DFT results

At the DFT-r2SCAN level, Cu9In2Ti in R-3m, No. 166 shows a formation energy of 0.0 eV per atom. At the r²SCAN+rVV10 level, In2SbP in I-42d shows a formation energy of -0.3 eV per atom. According to r²SCAN+rVV10, Bi12Pt4Sr in Im-3, No. 204 has a formation energy of -0.3 eV per atom. At the DFT-r2SCAN level, BaVS3 in Pnma shows a formation energy of -1.7 eV per atom. According to r²SCAN+rVV10, Br5HK6 in C2/m, No. 12 has a formation energy of -1.7 eV per atom. According to DFT-r2SCAN, AuS3SnY in Pnma, No. 62 has a formation energy of -1.2 eV per atom. At the DFT-r2SCAN level, Ba2AgAu3Sn4 in P-4m2 shows a formation energy of -0.6 eV per atom. At the DFT-r2SCAN level, MgMoNi14 in P4/mmm, No. 123 shows a formation energy of 0.0 eV per atom.